We ran r²SCAN on monoclinic Ta2HfC2 (C2/m) and found that its DOS within ~0.4 eV of EF is 0.295 states/eV per atom and its maximum zone-centre phonon frequency ω_max of the modelled cell is 714.5 cm-1. When tetragonal AuY4La (P4/mmm) is calculated with GGA-PBEsol, the bulk resistivity at room temperature is 75 μΩ cm. When monoclinic MoOBr2I2 (C2/m) (+1.5% biaxial strain in the (001) plane, other dimensions held) is calculated with LDA (remark: without LO-TO splitting), the maximum zone-center phonon frequency (no LO-TO splitting) is 474 cm-1. We ran PBEsol+D3(BJ) on PbZn4Se2Te3 (R3m) (remark: doubtful: it includes the strain energy of another functional's geometry) and found that its formation energy is -0.3 eV atom⁻¹. We ran GGA-PBEsol on tetragonal InSc7N8 (I4/mmm) (remark: doubtful: the gap is so narrow that the bands may be crossed or inverted) and found that its calculated energy band gap is 0.1 eV. We ran HSE on orthorhombic ZnAg2SiS2Se2 (Fmm2) and found that its calculated energy band gap is 1.6 eV. When monoclinic AlZnCa (C2/m) is calculated with PET-MAD-S 1.6 (machine-learned potential) (remark: without LO-TO splitting), the maximum zone-center phonon frequency (no LO-TO splitting) is 288 cm-1. We ran HSE on rhombohedral ZnNaCl3 (R-3) and found that its calculated minimum direct band gap is 5.672 eV. We ran r²SCAN on tetragonal Cu2ZrCa (P4/mmm) (on the lattice of CaZrIr2) and found that its DOS within ~0.2 eV of EF is 0.848 states/eV per atom, its orientationally averaged unscreened plasma frequency is 4.450 eV, its intraband plasma energy for polarisation parallel to the basal plane is 5.141 eV, its ρ × λ (directional average) is 10.22 10⁻¹⁶ Ω m² and its in-plane ρλ product is 7.802 10⁻¹⁶ Ω m². We ran r²SCAN+SOC on trigonal AlIn2Sb3 (P3m1) and found that its volume is 33 Å³ per atom. We ran r²SCAN on CuZnGa (P-62m) and found that its calculated density is 7.943 g cm⁻³, its mean nearest-neighbour distance is 2.566 angstrom, its length of lattice vector a is 7.121 angstrom, its unit cell dimension c is 2.837 angstrom and its mean Cu-site bond distance (CN = 11) is 2.642 angstrom. When CaNi2B2 (C2/c) is calculated with r²SCAN, the formation energy is -0.4 eV atom⁻¹. We ran r²SCAN on monoclinic HfRbCsBr4I2 (Cm) (remark: doubtful) and found that its electron band mass is 1.43 m₀. We ran GGA-PBEsol on TiW2Al2 (P4/mbm) and found that its compression modulus is 192 GPa. When AlB2-type YB2 (P6/mmm) is calculated with HSE, the lowest optical-branch frequency at the BZ center (negative for an imaginary mode) is 359.2 cm-1. When CsRbK2Br4 (P2/m) is calculated with HSE, the formation energy is -1.9 eV atom⁻¹. We ran GGA-PBEsol on cubic InBa2AsO6 (Fm-3m) and found that its lowest optical-branch frequency at the BZ center (negative for an imaginary mode) is 89.74 cm-1. We ran DD-r²SCANH on monoclinic CaSrBa2O4 (P2/m) (+1.8% shear strain between [100] and [010]) and found that its calculated minimum direct band gap is 4.850 eV. When triclinic Al2Au2SeS3 (P1) is calculated with GGA-PBEsol (remark: doubtful), the direction-averaged optical dielectric constant is 9.848 and the mean long-wavelength refractive index is 3.138. We ran HSE on MnAg2AuS4 (I-42m) (-0.5% biaxial strain in the (001) plane) and found that its DOS within ~0.2 eV of EF is 0.340 states/eV per atom, its spin polarization around the Fermi energy is 77.45 % and its maximum local spin moment is 3.848 μB. When LaRuZnB2 (I-4m2) is calculated with PET-OMat-S (machine-learned potential) (remark: without LO-TO splitting), the maximum zone-center phonon frequency (no LO-TO splitting) is 481 cm-1. We ran GGA-PBEsol on Co3Cu (P4/mmm) and found that its formation energy is 0.1 eV atom⁻¹. When orthorhombic TiZrGe2O8 (C222) is calculated with LDA, the calculated energy band gap is 2.7 eV. We ran PET-OMat-S (machine-learned potential) on rhombohedral InTl2CsCl6 (R3) and found that its formation energy is -1.4 eV atom⁻¹. We ran Stillinger-Weber (force field) on CdZnS2 (P3m1) (+2% biaxial strain in the (0001) plane, other dimensions held) and found that its energy relative to the unstrained structure is 10.30 meV/atom and its mean in-plane stress σ∥ (positive = tensile) is 3.587 GPa. When trigonal BiBaSbO6 (P312) is calculated with MN12-L, the electron band mass is 0.45 m₀. When tetragonal LaSb2B2N (I4/mmm) is calculated with HSE (remark: doubtful: it includes the strain energy of another functional's geometry), the formation energy is -0.1 eV atom⁻¹. We ran PET-OMat-S (machine-learned potential) on trigonal Ga2AgPd2Sc (P-3m1) (remark: without LO-TO splitting) and found that its maximum zone-center phonon frequency (no LO-TO splitting) is 225 cm-1. When C (Fd-3m) (+3.38% shear strain between [001] and [110]) is calculated with r²SCAN+D3(BJ)-ATM (remark: without LO-TO splitting), the maximum zone-center phonon frequency (no LO-TO splitting) is 1374 cm-1. Experimentally, unstrained C (diamond, Fd-3m) has a highest zone-centre phonon of 1332 cm⁻¹ (single crystal, T2g, Raman). When cubic CuNi4Sc (F-43m) (at 6 GPa) is calculated with mBEEF, the volume is 12 Å³ per atom. We ran LDA on orthorhombic CuKTe (Cmcm) (remark: without LO-TO splitting) and found that its maximum zone-center phonon frequency (no LO-TO splitting) is 298 cm-1. We ran rVV10 on trigonal Pt3Se4Te2 (P-3m1) and found that its formation energy is -0.3 eV atom⁻¹.